First-principles data

SevenNet-l3i5 (machine-learned potential) predicts that W<sub>2</sub>MoGeSi<sub>5</sub> in Cm, no. 8 has an E<sub>f</sub> of -0.33 eV/atom.
DFT (PBEsol) gives ordered Hf<sub>0.5</sub>Zr<sub>0.5</sub>N in P4/mmm, no. 123 an E<sub>f</sub> of -1.90 eV/atom.
DFT (PBEsol) predicts that Co<sub>2</sub>PBr in P-6m2, no. 187 (-1.5% biaxial strain in the (0001) plane) has a volume per atom of 13.7 Å3/atom.
WC predicts that TiSiC2 in R3m (+2% biaxial strain in the (0001) plane, other dimensions held) has a computed band gap of 1.26 eV.
DFT (PBEsol) predicts that VPtSi in F-43m, no. 216 (on the lattice of VNiSi) has an average nearest-neighbor distance ⟨d<sub>NN</sub>⟩ of 2.347 Å and a ⟨d⟩ from the Pt site to its 8 NNs of 2.347 Å.
SevenNet-l3i5 (machine-learned potential) gives InTe (indium(II) telluride) in I4/mcm, no. 140 (+3% biaxial strain in the (001) plane) (remark: without LO-TO splitting) a maximum zone-center phonon frequency (no LO-TO splitting) of 163 1/cm.
RPBE predicts that ordered Sn<sub>0.5</sub>Si<sub>0.5</sub>O<sub>2</sub> in Cmmm, no. 65 has a volume per atom of 10.6 Å3/atom.
r2SCAN meta-GGA predicts that PbSrHfSnO<sub>6</sub> in Pmmm, no. 47 (on the lattice of BaSrHfSnO6) has an average nearest-neighbor distance ⟨d<sub>NN</sub>⟩ of 2.224 Å and a ⟨d⟩ from the Pb site to its 12 NNs of 2.926 Å.